{"compound": "C18H8B2N4O4", "space_group": "P-1", "system": "at 2 GPa", "method": "HSE06+D3(BJ)", "calculated smallest valence-to-conduction band gap at the same k-point [eV]": 1.514}
{"compound": "CaCoNiGe2", "space_group": "I-4m2", "system": "-3% biaxial strain in the (001) plane", "method": "HSEsol", "magnetic moment per atom [μB/atom]": 0.22}
{"compound": "LaAgInGa2", "space_group": "Imm2, #44", "method": "BEEF-vdW", "atomic volume [Å^3/atom]": 23.3}
{"compound": "MnP-type MoAs", "space_group": "Pnma", "system": "+2.25% shear strain between [001] and [010]", "method": "HSE06", "average DOS within approximately ±0.2 eV of the Fermi level [states/eV per atom]": 0.354, "E(ε) − E(0) [meV atom⁻¹]": 2.130, "shearing stress (τ) [GPa]": 1.798}
{"compound": "Y2AuPt3", "space_group": "P4mm", "system": "on the lattice of Y2AuAg3", "method": "TM", "remark": "doubtful", "average DOS within approximately ±0.2 eV of the Fermi level [states/eV per atom]": 0.438}
{"compound": "Tl2MnSiS4", "space_group": "I-42m, #121", "method": "HISS", "magnetic moment per atom [μB/atom]": 0.00}
{"compound": "Mn2Mo2Cr3Ru", "space_group": "Pmmm, #47", "method": "PBEsol", "remark": "doubtful", "mass per unit volume [g cm⁻³]": 9.129, "mean nearest-neighbour distance [Å]": 2.516, "lattice constant a [Å]": 2.980, "unit-cell parameter b [Å]": 4.122, "lattice constant c [Å]": 8.277, "average Mo-site bond length (14 nearest neighbors) [Å]": 2.716}
{"compound": "Ta2Mn4FeIr", "space_group": "Pm, #6", "method": "r2SCAN", "remark": "not the ground state", "average DOS within approximately ±0.2 eV of the Fermi level [states/eV per atom]": 0.721, "spin polarisation of the electronic states near the Fermi level [%]": -19.30, "highest spin magnetic moment among all atomic sites [Bohr magnetons]": 3.545}
{"compound": "Fe11Si", "space_group": "Cmmm", "system": "at 9 GPa", "method": "PBEsol+DMFT", "largest screened d-shell local moment in the paramagnetic phase [Bohr magnetons]": 2.095, "largest equal-time local magnetic moment of any d shell [Bohr magnetons]": 2.471}
{"compound": "Ti6Al2O", "space_group": "P-3m1, #164", "system": "under an applied pressure of 3 GPa", "method": "vdW-DF-cx", "calculated electronic band gap [eV]": 0.00}
{"compound": "LiCN", "space_group": "Pnma", "method": "PET-OMAD-S (machine-learned potential)", "bulk modulus K [GPa]": 7}
{"compound": "Sc6InGaN8", "space_group": "C2, #5", "method": "HSE06", "calculated smallest valence-to-conduction band gap at the same k-point [eV]": 2.054}